DFT results

trigonal Cl1 F3 Sr2 [P$\bar{3}$m1] by r²SCAN -> conduction-band density-of-states effective mass 0.50 m_0, N$_c$ at room temperature 8.9e+18 per cm³, energy separation to the next conduction band 1.77 eV, hole effective mass m$_p$* 3.3 m_0, m$_{dh}$* 4.1 m_0, hole effective density of states (Nv) at room temperature 2.1e+20 per cm³
Tl3Y(PO4)2 [P-3m1] by r²SCAN -> conduction-band density-of-states effective mass 1.4 m_0, N$_c$ at room temperature 4.1e+19 per cm³, energy separation to the next conduction band 0.66 eV, hole effective mass m$_p$* 4.9 m_0, m$_{dh}$* 11 m_0, hole effective density of states (Nv) at room temperature 9.6e+20 per cm³
orthorhombic Cl3 H1 Hf1 [Ima2] by r2SCAN+rVV10 -> conduction-band density-of-states effective mass 2.1 m_0, N$_c$ at room temperature 7.5e+19 per cm³, energy separation to the next conduction band 0.15 eV, hole effective mass m$_p$* 4.0 m_0, m$_{dh}$* 9.6 m_0, hole effective density of states (Nv) at room temperature 7.4e+20 per cm³
trigonal Cl6 Li1 Sc1 Sr1 [P$\bar{3}$1c] by r2SCAN+rVV10 -> conduction-band density-of-states effective mass 20 m_0, N$_c$ at room temperature 2.3e+21 per cm³, energy separation to the next conduction band 0.00 eV, hole effective mass m$_p$* 5.2 m_0, m$_{dh}$* 13 m_0, hole effective density of states (Nv) at room temperature 1.2e+21 per cm³
rhombohedral Ce1 Rb3 Se8 Y3 [R$\bar{3}$m] by r2SCAN+rVV10 -> conduction-band density-of-states effective mass 29 m_0, N$_c$ at room temperature 3.8e+21 per cm³, energy separation to the next conduction band 0.18 eV, hole effective mass m$_p$* 1.1 m_0, m$_{dh}$* 2.5 m_0, hole effective density of states (Nv) at room temperature 9.7e+19 per cm³
cubic O1 Se1 Zr1 [P2$_1$3] by r²SCAN -> conduction-band density-of-states effective mass 3.9 m_0, N$_c$ at room temperature 1.9e+20 per cm³, energy separation to the next conduction band 0.00 eV, hole effective mass m$_p$* 1.0 m_0, m$_{dh}$* 2.0 m_0, hole effective density of states (Nv) at room temperature 7.3e+19 per cm³
monoclinic As1 Ba6 Cl3 P2 [C2/m] by r2SCAN+rVV10 -> conduction-band density-of-states effective mass 1.1 m_0, N$_c$ at room temperature 3e+19 per cm³, energy separation to the next conduction band 0.46 eV, hole effective mass m$_p$* 5.0 m_0, m$_{dh}$* 10 m_0, hole effective density of states (Nv) at room temperature 8.1e+20 per cm³
trigonal Cl6 Zn1 Zr1 [P$\bar{3}$1c] by r2SCAN+rVV10 -> conduction-band density-of-states effective mass 3.7 m_0, N$_c$ at room temperature 1.8e+20 per cm³, energy separation to the next conduction band 0.00 eV, hole effective mass m$_p$* 5.6 m_0, m$_{dh}$* 14 m_0, hole effective density of states (Nv) at room temperature 1.3e+21 per cm³
orthorhombic Au2 Ba1 Ge1 S4 [I222] by r2SCAN+rVV10 -> conduction-band density-of-states effective mass 0.33 m_0, N$_c$ at room temperature 4.8e+18 per cm³, energy separation to the next conduction band 1.57 eV, hole effective mass m$_p$* 0.51 m_0, m$_{dh}$* 0.62 m_0, hole effective density of states (Nv) at room temperature 1.2e+19 per cm³
monoclinic Ca5 Ge2 N6 [C2/c] by r²SCAN -> conduction-band density-of-states effective mass 0.33 m_0, N$_c$ at room temperature 4.7e+18 per cm³, energy separation to the next conduction band 0.91 eV, hole effective mass m$_p$* 1.8 m_0, m$_{dh}$* 3.0 m_0, hole effective density of states (Nv) at room temperature 1.3e+20 per cm³
triclinic Ce1 Cl8 Cu1 Li2 [P$\bar{1}$] by r2SCAN+rVV10 -> conduction-band density-of-states effective mass 40 m_0, N$_c$ at room temperature 6.4e+21 per cm³, ΔE to next CB (same spin) 0.00 eV, hole effective mass m$_p$* 17 m_0, m$_{dh}$* 12 m_0, hole effective density of states (Nv) at room temperature 1e+21 per cm³
monoclinic Li2 P2 Rb2 S6 [C2/m] by r2SCAN+rVV10 -> conduction-band density-of-states effective mass 1.2 m_0, N$_c$ at room temperature 3.4e+19 per cm³, energy separation to the next conduction band 0.54 eV, hole effective mass m$_p$* 1.3 m_0, m$_{dh}$* 2.4 m_0, hole effective density of states (Nv) at room temperature 9.2e+19 per cm³
Bi3SbTe6 [R-3m] by r2SCAN+rVV10 -> conduction-band density-of-states effective mass 0.20 m_0, N$_c$ at room temperature 2.2e+18 per cm³, energy separation to the next conduction band 0.21 eV, hole effective mass m$_p$* 0.21 m_0, m$_{dh}$* 0.21 m_0, hole effective density of states (Nv) at room temperature 2.4e+18 per cm³
monoclinic Hf1 O4 V1 [P2/c] by r2SCAN+U -> conduction-band density-of-states effective mass 5.7 m_0, N$_c$ at room temperature 3.4e+20 per cm³, ΔE to next CB (same spin) 0.40 eV, hole effective mass m$_p$* 8.6 m_0, m$_{dh}$* 7.6 m_0, hole effective density of states (Nv) at room temperature 5.2e+20 per cm³
Cu2CdGeTeSe3 [Cm] by r2SCAN+rVV10 -> conduction-band density-of-states effective mass 0.044 m_0, N$_c$ at room temperature 2.3e+17 per cm³, energy separation to the next conduction band 1.60 eV, hole effective mass m$_p$* 0.61 m_0, m$_{dh}$* 1.0 m_0, hole effective density of states (Nv) at room temperature 2.6e+19 per cm³
AcAu3Sc4O12 [Im-3] by r²SCAN -> conduction-band density-of-states effective mass 3.0 m_0, N$_c$ at room temperature 1.3e+20 per cm³, energy separation to the next conduction band 0.00 eV, hole effective mass m$_p$* 1.7 m_0, m$_{dh}$* 8.9 m_0, hole effective density of states (Nv) at room temperature 6.7e+20 per cm³